At the HSE level, BaFe(BO3)2 (P-1) shows a magnitude of the largest Fe magnetic moment within atomic spheres of 3.50 μ_B.
According to r²SCAN+U, LiTl3Mn2Cl9 (P-3m1) has a magnitude of the Mn spin magnetic moment with spin-orbit coupling of 4.19 μ_B and a net spin moment μ<sub>S</sub> from a spin-orbit calculation of 9.00 μB per formula unit.
At the r²SCAN level, the Pd-Cu-Al compound Pd<sub>8</sub>CuAl<sub>2</sub> (C2/m) shows a Pd 4d orbital occupancy per atom of 9.4, a DOS-weighted average of E − E<sub>F</sub> over occupied Pd 4d states of -2.83 eV, a Cu 3d orbital occupancy per atom of 9.8, a DOS-weighted average of E − E<sub>F</sub> over occupied Cu 3d states of -2.11 eV, an Al 3p orbital occupancy per atom of 2.0 and a DOS-weighted average of E − E<sub>F</sub> over occupied Al 3p states of -4.09 eV.
At the r²SCAN level, ZnSb<sub>2</sub>O<sub>6</sub> (zinc antimonate) (P-31m) shows a Zn 3d orbital occupancy per atom of 10, an occupied Zn 3d band centre relative to the VBM of -3.93 eV, a Sb 5s orbital occupancy per atom of 0.7, an occupied Sb 5s band centre relative to the VBM of -7.92 eV, a Sb 5p orbital occupancy per atom of 1.0 and an occupied Sb 5p band centre relative to the VBM of -4.43 eV.
At the r²SCAN level, La2ScIn (P21/m) shows a nearest-neighbour bond length d(Sc–In) of 3.05 Å, a nearest-neighbour bond length d(La–Sc) of 3.38 Å and a La–La nearest-neighbor distance of 3.41 Å.
At the r²SCAN level, Rb<sub>2</sub>CdThO<sub>4</sub> (rubidium cadmium thorium oxide) (P2/m) shows an average volume per atom of 18.0 Å³/atom.
At the r²SCAN+rVV10 level, YMg<sub>2</sub>Sb<sub>2</sub> (yttrium magnesium antimonide) (P-3m1) shows a free-carrier plasma frequency of 3.64 eV, a root-mean-square Fermi velocity of 6.23 ×10⁵ m/s, a bulk resistivity × electron mean free path of 23.8 ×10⁻¹⁶ Ω m², a min. plasma freq. of 0.82 eV, a maximum plasma frequency of 4.43 eV and a resistivity–mean free path product along the best axis of 16.2 ×10⁻¹⁶ Ω m².
According to HSE, Ti<sub>3</sub>Sn<sub>2</sub>O<sub>10</sub> (titanium tin oxide) (Cmm2) has a theoretical energy gap of 3.40 eV.
According to r²SCAN, the 121Sb Mössbauer spectrum of Na4Sc3SbSe8 (R-3m) has an isomer shift (IS) at the Sb site relative to InSb of -8.19 mm/s, a signed quadrupole coupling constant (QCC) of Sb of 0.95 mm/s, an electric field gradient V<sub>zz</sub> at Sb of -2.16 ×10²¹ V/m² and an EFG asymmetry (Sb) of 0.00.
At the r²SCAN level, the Sc-Ir-Ga compound Sc<sub>3</sub>IrGa<sub>5</sub> (P-62m) shows an ε<sub>2</sub> at 3 eV excluding the intraband (Drude) term of 16 and an ε<sub>2</sub> at 5 eV excluding the intraband (Drude) term of 11.
At the r²SCAN level, BaIrH<sub>5</sub> (barium iridium hydride) (Pna2<sub>1</sub>) shows a nearest-neighbour bond length d(Ir–H) of 1.62 Å and a nearest-neighbour bond length d(Ba–H) of 2.64 Å.
According to r²SCAN+U shifted to the HSE06 gap, CaTbMo<sub>2</sub>O<sub>8</sub> (calcium terbium molybdenum oxide) (I-4) has a long-wavelength index of refraction of 2.22, an ion-clamped dielectric constant of 4.95, a n(589 nm) of 2.10, a long-wavelength birefringence of 0.065, a birefringence at a wavelength of 589 nm of 0.174 and a threshold energy for direct absorption of 1 per micrometer of 1.59 eV.
According to r²SCAN, keatite (silica) (P4<sub>3</sub>2<sub>1</sub>2) has a m<sub>e</sub>* in the ab plane of 0.53 mₑ and an electron effective mass along the c axis of 0.54 mₑ. Experimentally, SiO2 (amorphous) has an electron mass of 0.5 m_e (film, tunnelling effective mass, thermally grown thin oxide, Fowler-Nordheim tunnelling).
According to HSE, La<sub>2</sub>Zn<sub>2</sub>O<sub>5</sub> (lanthanum zinc oxide) (Pnma) has a theoretical energy gap of 3.40 eV.
At the r²SCAN with spin–orbit coupling level, CoCrS<sub>2</sub> (cobalt chromium sulfide) (P-4m2) shows a magnetocrystalline anisotropy K of -0.58 MJ/m³ and a magnetic anisotropy energy (MAE) of -0.13 meV per magnetic atom.
At the r²SCAN+rVV10 level, La3GaN (Imma) shows a CIELAB lightness L* of 78, a color coordinate a* of 4, a yellowness (b*) of 2 and a colour coordinate C* (CIELAB) of 4.